Computed values

Calculations on DyAuIn (P-62m) with DFT (r2SCAN) yield a ρ<sub>a</sub>(300 K) of 110 μΩ-cm and a resistivity parallel to c at room temperature of 17 μΩ-cm.
With r2SCAN+U, we obtain for B1 Fe1 O3 (Pnma) a specific heat c<sub>v</sub> at 298 K of 0.680 J/(g K).
With r2SCAN+U and HSE06, we obtain for Mn1 O7 Sb1 Y2 (Imma) a high-frequency dielectric constant ε<sub>∞</sub> of 4.24, a vibrational part of the static dielectric constant of 13.7, a refr. index of 2.06, a birefringence Δn of 0.156, a normal-incidence reflectivity from ε<sub>∞</sub> of 0.120 and an electronic polarizability α<sub>e</sub> of 16.6 Å³ per formula unit.
Calculations on n-type conduction in cristobalite-like GeSe<sub>2</sub> (I-42d) with r2SCAN + spin-orbit coupling yield a thermoelectric power (TEP) at room temperature with doping of 1e+18 per cubic centimetre of -502 μV K⁻¹, a thermoelectric power (TEP) at room temperature with doping of 1e+19 per cubic centimetre of -305 μV K⁻¹, a thermoelectric power (TEP) at room temperature with doping of 1e+20 per cubic centimetre of -128 μV K⁻¹ and a thermoelectric power (TEP) at room temperature with doping of 1e+21 per cubic centimetre of -40 μV K⁻¹.